Ir2NbAl in P4/mmm, no. 123, (102) facet; r2SCAN; work function φ 4.89 eV
Nd2MnN3 in Immm, (011) surface; r2SCAN; work function φ 4.89 eV
Ti3B2 in P4/mbm, no. 127, (201) facet; PBEsol; work function φ 4.12 eV
Pt5Si2 in C2/c, no. 15, (11-1) facet; r2SCAN; work function φ 5.28 eV
Zr4CoCu in P4/mcc, no. 124, (101) facet; r2SCAN; work function φ 3.55 eV
Pr3Si2 in P4/mbm, no. 127, (110) facet; r2SCAN; work function φ 2.64 eV
Y4TeS2 in Cmcm, (001) surface; r²SCAN+rVV10; work function φ 3.13 eV
A15 Zr3Hg, (310) facet; r2SCAN; work function φ 3.63 eV